## Ruddlesden-Popper Sr2SnO4 (space group I4/mmm), -0.8% biaxial strain in the (110) plane
mBJ results
electron effective mass m*: 0.45 m₀

## AlGaO3 (space group R-3), -1.5% biaxial strain in the (0001) plane
MACE-MPA-0 (machine-learned potential) results
strain-induced change in total energy: 6.566 meV atom⁻¹
average in-plane stress (tensile positive): -7.648 GPa